a-InGaZnO4 obtained at a quenching rate of 270 K ps⁻¹, O atom (bonded to 3 In at 2.03 to 2.28 Å), pristine, quenched model 8 by LAK on r2SCAN geometries (remark: such values missed their lab check; a learned potential made the glass) -> quadrupole coupling C_Q of ¹⁷O -3.11 MHz
bare (0001)-oriented α-Al2O3 substrate, ordered monolayer of the phosphonic acid C4H11O3P (R-PO(OH)2 → RPO3H* + H*, R = butyl, H* on a surface anion), molecular coverage 3.41 nm⁻², 2 per periodic cell by optB88-vdW on rev-vdW-DF2 geometries (remark: not checked against measurements; protons moved, so the layer isn't quite the equation's product; includes a rearrangement of the surface) -> reaction energy per molecule (from the uncoated surface and the gas, negative if favourable) -4.11 eV
gas-phase dissociation nOctSH⁻ (in loosely held pieces) → CH3CH2CH2CH2CH2CH2CH2⁻ + CH2SH, parent molecule: 1-octanethiol by ωB97M-V//ωB97X-D3(BJ) (remark: not checked against measurements; the ion is at best metastable) -> dissociation energy at 0 K 2.98 eV
free-standing (010) slab of monoclinic (P21/c) ZrO2 with 8 cation layers, clean surface by r2SCAN+rVV10 (remark: this method missed its lab check) -> change from the bulk in the spacing between cation layers 1 and 2 (counted from the surface, mean of both faces) -7.9 %, change from the bulk in the spacing between cation layers 2 and 3 (counted from the surface, mean of both faces) 1.6 %, change from the bulk in the spacing between cation layers 3 and 4 (counted from the surface, mean of both faces) -0.4 %, change from the bulk in the spacing between cation layers 4 and 5 (counted from the surface, mean of both faces) 0.4 %
B ingress at the Si-terminated (111) face of CoSi2, B areal density 2.0 nm⁻², initial state: most stable surface site, final state: most stable subsurface site no deeper than 2.58 Å by RPBE + harmonic transition-state theory on rescaled rev-vdW-DF2 geometries and vibrations (remark: not checked against measurements; the thin clean slab is slightly more stable with its upper planes slid) -> log10 of the rate constant in s⁻¹ (200 °C) -1.8, log10 of the rate constant in s⁻¹ (300 °C) 0.7, log10 of the rate constant in s⁻¹ (400 °C) 2.5
gaseous InF(OH)2, name: fluorodihydroxoindium by ωB97M-V//ωB97X-D3(BJ) (remark: not checked against measurements) -> vertical ionization energy 11.82 eV, adiabatic ionization energy 10.68 eV, vertical electron affinity 0.60 eV, adiabatic electron affinity 1.64 eV, anion vertical detachment energy 2.83 eV
glassy Si2N2O, reaction Si-O + H2O → Si-OH + H-O of one molecule with one Si-O bond, single site chosen for a low-energy transition state: bond length 1.63 Å, Si under attack with 3 O and 1 N neighbors, departing O with 2 Si neighbors and a bond angle of 122° by r2SCAN+rVV10 (remark: barely checked against measurements; a learned potential made the glass; probably about 0.2 eV too low, to judge by coupled cluster on molecules; the attacked bond doesn't fully break) -> transition-state energy (relative to the free gas and the empty glass) 0.03 eV, activation barrier (from the molecule's lowest state beside the bond) 0.72 eV
gas-phase reaction GaCl2(NHiPr) → GaCl2(NH2) + propene by ωB97M(2)//PBE0-D3(BJ) (remark: not checked against measurements; the program warned about an electronic state) -> activation enthalpy at 298 K (one step) 324.1 kJ/mol